According to r2SCAN, Co4Pt5 (No. 139) has a d ln μ/d ln V of the magnetic moment μ of 0.37 and a hydrostatic bulk modulus of 242 GPa.